1. TaNbN (space group P21/m): PET-OMAD-S (machine-learned potential) G_VRH 90.14 GPa, aggregate Young's modulus Y (VRH) 240.9 GPa, ν (Hill average) 0.336, vL (polycrystal) 5.508 km/s, polycrystalline transverse sound velocity 2.736 km/s, Debye temperature from elastic wave velocities 386.5 K
2. TiIrCuAl6 (space group #99), neutral Ti antisite on the Ir site (TiIr), 36-atom supercell, referenced to the pure elements: HSE06 hybrid DFT (remark: doubtful: it includes the strain energy of another functional's geometry) defect formation enthalpy ΔHf 3.39 eV
3. SnGeO3 (space group #14), 2D form, 1L: r2SCAN meta-GGA (remark: doubtful: it includes the strain energy of another functional's geometry) formation energy -1.58 eV per atom
4. Sc4CN (space group #10): HSE06 hybrid DFT electronic density of states near the Fermi level (within about 0.4 eV) 0.544 states/eV per atom
5. CePtZn (space group Pnma), (001) surface, 4.0 Å film: PET-OMat-S (machine-learned potential) surface energy 0.56 J/m^2
6. SnSiS3 (space group R3c): r2SCAN+rVV10 (remark: doubtful) atomic volume 26.1 A^3/atom
7. TiTaNiAu (space group #99), (110) slab, thickness t = 4.5 Å: TASK WF 3.92 eV
8. Ag2Cu5 (space group #139): r2SCAN meta-GGA lattice parameter along the a axis 2.786 Å, cell length c 23.70 Å, calculated density 9.632 g/cm3, average nearest-neighbor distance ⟨dNN⟩ 2.537 Å, minimum interatomic distance 2.467 Å